Calculated properties

## Rh(111) (clean surface), surface Rh atom (bonded to 9 Rh, and to F of the adsorbate; level with the adsorbate-free surface's top heavy atom; one of 2 alike) beside intact adsorbed SF4, coverage = 1.01/nm2
RPBE ΔSCF on r2SCAN+rVV10 geometries results
remark: its lab check passed, but had no case like this
Rh 3d5/2 BE (vs. E_F, one-point calibration to experiment): 306.90 eV
rhodium 3d5/2 core-electron binding energy shift (ΔCEBE) from the same level in the substrate: -0.32 eV